Calculations on TeSeO6 (No. 5) with DFT (LDA) (remark: doubtful: it includes the strain energy of another functional's geometry) yield an energy of mixing ΔE_mix (reference states: TeO3 and SeO3, both in space group C2/m) of 13.71 meV per atom.